Calculated properties

compound & symmetry & system & functional & remark & result \\
\hline
Ca2NI & P63/mmc & La substituting for Ca, 1 in 16 & hybrid DFT (HSE06) & doubtful: it includes the strain energy of another functional's geometry & substitution energy 0.35 eV \\
Ta5Ga3 & I4/mcm & (101) surface, 11.3 Å film & r2SCAN+SOC & - & work function 4.28 eV \\
rhombohedral Nb9SeS8 & R3m, no. 160 & close pair & DFT-PBEsol & - & density of states within about 0.4 eV of the Fermi level 0.589 states/eV per atom; interaction energy of the pair (negative for attraction) -0.106 eV \\
Co5Ge3 & P63/mcm & Zn substituting for Ge, 1 in 12 & HISS & doubtful: the run may have ended in a false, metastable or unconverged electronic or spin state & density of states within about 0.4 eV of the Fermi level 0.124 states/eV per atom; spin polarisation near the Fermi level 35.14 %; net spin moment of the cell 28 μB; largest spin moment on one atom 1.658 μB \\
tetragonal Nb5Se4 (110) & I4/m, no. 87 & 13.9 Å film & r2SCAN+SOC & - & density of states within about 0.2 eV of the Fermi level 0.437 states/eV per atom \\
TaCrP & P-62m & - & rMS-RPBEl & - & density of states within about 0.4 eV of the Fermi level 0.632 states/eV per atom; largest spin moment on one atom 0.000 μB \\
trigonal HfZrSSe3 & P-3m1, no. 164 & substitutional scandium impurity at the hafnium site, 1 in 8 & r2SCAN+D3(BJ) & - & substitution energy 0.25 eV \\
tetragonal Pt9CuSn2 & P4/mmm, no. 123 & substitutional palladium impurity at the platinum site (site 4 of 4), 1 in 18 & DFT-PBEsol & - & density of states within about 0.4 eV of the Fermi level 0.758 states/eV per atom \\
beta-Mn-type Mo3Al2C & - & - & hybrid DFT (HSE06) & doubtful: it includes the strain energy of another functional's geometry & formation energy -0.19 eV/atom \\
monoclinic GeBi4S7 & Cm, no. 8 & neutral sulfur self-interstitial, 36-atom cell & r2SCAN+rVV10 & - & largest shift of a host atom 0.694 Å \\
GePbC & P-3m1 & (11-20) surface, 7.7 Å film & DFT (r2SCAN) & - & work function 4.33 eV \\
tetragonal BaIn2Sb & P4mm, no. 99 & substitutional germanium impurity at the indium site, 1 in 16 & r2SCAN+SOC & - & density of states within about 0.4 eV of the Fermi level 0.304 states/eV per atom \\